Simulation summary

[MACE-MPA-0+D3(BJ) (machine-learned potential)] In2GaScN4 [P3m1]: formation energy from the elements = -0.57 eV atom⁻¹